## CrSbBi (C2/m)
r2SCAN+rVV10 results
average distance from the Cr site to its 13 nearest neighbors: 2.804 Å